Simulation summary

Crystal, Symmetry, System, Functional, Remark, Result
lanthanum-doped wurtzite GaN (33.3% of cation sites), -, "(0001) film at -3% biaxial strain, one quasi-random Ga32La16N48 cell", r2SCAN+rVV10, not checked against measurements, cell length a 3.328 Å; cell length c 5.738 Å
4H-silicon carbide, "P6_3mc, hexagonal", "N_C–V_Si complex, 4H polytype, charge -1, spin 1, on the hexagonal site of C and the quasi-cubic site of Si, about Cs symmetry", HSE06, such values missed their lab check; not corrected for spin contamination, ZFS parameter D (spin-spin only) 1909 MHz; absolute value of the rhombic ZFS parameter E (spin-spin part) 217 MHz
HfO2 (Pca2₁) doped with Ce at 18.8% of the cation sublattice, -, "stress-free, one quasi-random Hf26Ce6O64 cell", HSE06, not checked against measurements, bulk modulus (Voigt–Reuss–Hill average) 211 GPa; polycrystalline shear modulus in the Hill approximation 101 GPa
wurtzite GaN, P63mc, "interstitial H next to interstitial N, charge +1, C1 symmetry, local vibrational mode: the 3rd highest of 7, mainly a stretch of N-N", PBEsol at r2SCAN's lattice, -, harmonic frequency ω 1267 1/cm
"nitrogen incorporated in place of oxygen in an amorphous oxide of In, Ga and Zn in the atomic ratio 2:3:1", -, "at an O site originally bonded to Ga at 1.88 Å, Ga at 2.02 Å, Zn at 2.12 Å, In at 2.22 Å", DD-PBE0, "a learned potential made the glass; not checked against measurements, and a related check on crystals missed; one site in one model", (+/−) CTL below the CBM 1.77 eV; (+/−) CTL above the VBM 1.98 eV
α-cristobalite SiO2(101) with 4.9 single silanols per nm², -, "reaction O-GaEt2* + H2O + H2O → O-GaEt(OH)* + C2H6 + H2O (co-reactant's ligand exchange; following O-H* + GaEt3 → O-GaEt2* + C2H6; the grafted Ga is bonded to one O and one OH of the surface), 1.63 nm² cell", r2SCAN+rVV10, -, "ZPE contribution to the surface reaction barrier E_a, referenced to the adsorbed reactant -0.14 eV; zero-point energy correction to the transition-state energy relative to the separated reactants 0.09 eV; zero-point correction to the co-adsorption energy of both molecules before reaction 0.23 eV; zero-point vibrational contribution to the energy of reaction, from isolated reactants to isolated products 0.06 eV"
gaseous Mg(allyl)⁺, -, "singlet, cation of: (allyl)magnesium", ωB97M-V//ωB97X-D3(BJ), -, ΔE(singlet → triplet) excluding zero-point energy 0.56 eV
electron-induced dipolar dissociation of gaseous RhCl(OH) into Cl⁻ and Rh(OH)⁺, -, -, ωB97M-V//ωB97X-D3(BJ), not checked against measurements; a ground state's spin is unsure, 0 K thermochemical limit for the reaction 8.26 eV